| Crystal | Space group | Case | Theory | Remark | Result |
|---|---|---|---|---|---|
| TiTa4Mo5 | P4/mmm | - | DFT (PBEsol) | - | D(E) averaged from about 0.4 eV below to about 0.4 eV above EF 0.920 states/eV per atom |
| Bi3ScBa4O12 | #229 | - | vdW-DF-cx | - | D(E) averaged from about 0.4 eV below to about 0.4 eV above EF 0.159 states/eV per atom |
| Fe2CuGe2 | #51 | - | r2SCAN meta-GGA | - | D(E) averaged from about 0.4 eV below to about 0.4 eV above EF 0.510 states/eV per atom; spin polarisation near the Fermi level -31.33 %; max. atomic spin moment ms 2.439 μB |
| Al5W | #182 | vanadium atom occupying an Al lattice site (site 1 of 3), 1 out of 40 | mBEEF | - | D(E) averaged from about 0.4 eV below to about 0.4 eV above EF 0.245 states/eV per atom |
| InMn4Zr | #216 | point defect Hf(Zr), 1 out of 4 | r2SCAN+rVV10 | - | D(E) averaged from about 0.4 eV below to about 0.4 eV above EF 0.586 states/eV per atom; spin polarisation near the Fermi level -3.35 %; M_tot per cell 52.32 μB; max. atomic spin moment ms 3.676 μB |
| Sn2V2SSe7 | #8 | - | HSE06+D3(BJ) | doubtful: the cell isn't fully relaxed | D(E) averaged from about 0.4 eV below to about 0.4 eV above EF 0.357 states/eV per atom; spin polarisation near the Fermi level 38.20 %; max. atomic spin moment ms 1.775 μB |
| Fe2CuInSe4 | #121 | - | DFT (PBEsol) | - | D(E) averaged from about 0.4 eV below to about 0.4 eV above EF 0.682 states/eV per atom; max. atomic spin moment ms 2.843 μB |
| CoIr2Zr | #12 | - | BEEF-vdW | - | D(E) averaged from about 0.4 eV below to about 0.4 eV above EF 1.060 states/eV per atom |
| Al2PtIrMg4 | #187 | point defect Ag(Pt), 1 out of 4 | HSE06 hybrid DFT | - | D(E) averaged from about 0.4 eV below to about 0.4 eV above EF 0.340 states/eV per atom |
| TiCu2Al | Fm-3m | Sb substituting for Al, 1 in 8 | DFT (PBEsol) | - | D(E) averaged from about 0.4 eV below to about 0.4 eV above EF 0.508 states/eV per atom |
| CaScSe2 | P4/nmm | neutral C interstitial, 32-atom cell | rVV10 | - | D(E) averaged from about 0.4 eV below to about 0.4 eV above EF 0.333 states/eV per atom |
| Rh2Ir3 | #139 | - | HSEsol | - | D(E) averaged from about 0.4 eV below to about 0.4 eV above EF 0.802 states/eV per atom |
| Co2Ta | #227 | - | HSE06 hybrid DFT | doubtful: the cell isn't fully relaxed | D(E) averaged from about 0.4 eV below to about 0.4 eV above EF 0.584 states/eV per atom; spin polarisation near the Fermi level -22.05 %; max. atomic spin moment ms 2.257 μB |
| Al3Zn2NiY3 | #189 | neutral point defect He(i), cell size N_atoms = 27 | HISS | - | D(E) averaged from about 0.4 eV below to about 0.4 eV above EF 0.401 states/eV per atom |
| Ta10Ge7 | P-31m | - | r2SCAN meta-GGA | - | D(E) averaged from about 0.4 eV below to about 0.4 eV above EF 0.434 states/eV per atom |
| CaMoO3 | Pnma | - | r2SCAN+SOC | - | D(E) averaged from about 0.4 eV below to about 0.4 eV above EF 0.499 states/eV per atom |